Calculated properties

DFT-r2SCAN gives MnFe3Ir12 (space group P4/mmm) a d(log moment)/d(log volume) of 0.89 and a bulk modulus B of 300 GPa.
DFT-r2SCAN predicts that MnSn2 (space group Fddd) has a d(log moment)/d(log volume) of 1.04 and a bulk modulus B of 54.4 GPa.
DFT-r2SCAN predicts that MoMnP2 (space group P63/mmc) has a d(log moment)/d(log volume) of 1.86 and a bulk modulus B of 144 GPa.
r2SCAN+rVV10 gives EuMnBi2 (space group I4/mmm) a d(log moment)/d(log volume) of 0.12 and a bulk modulus B of 39.3 GPa.
DFT-r2SCAN gives Sr3Rh7Cu2 (space group R-3m) a d(log moment)/d(log volume) of 3.78 and a bulk modulus B of 125 GPa.
DFT-r2SCAN predicts that Mo3Fe3C (space group Fd-3m) has a d(log moment)/d(log volume) of 1.15 and a bulk modulus B of 229 GPa.
DFT-r2SCAN predicts that ScTiCu (space group P4/nmm) has a d(log moment)/d(log volume) of -1.55 and a bulk modulus B of 96.6 GPa.
DFT-r2SCAN predicts that Heusler Co2MnSn has a d(log moment)/d(log volume) of 0.56 and a bulk modulus B of 172 GPa.
DFT-r2SCAN predicts that MgV2Ir3 (space group P4/mmm) has a d(log moment)/d(log volume) of 2.66 and a bulk modulus B of 212 GPa.
DFT-r2SCAN gives YFeRh4Ga2 (space group P4/mmm) a d(log moment)/d(log volume) of 0.46 and a bulk modulus B of 177 GPa.
DFT-r2SCAN predicts that Mn2CoZn (space group P4mm) has a d(log moment)/d(log volume) of 0.69 and a bulk modulus B of 108 GPa.
DFT-r2SCAN predicts that La2CoNi3Sb4 (space group P-4m2) has a d(log moment)/d(log volume) of 0.71 and a bulk modulus B of 101 GPa.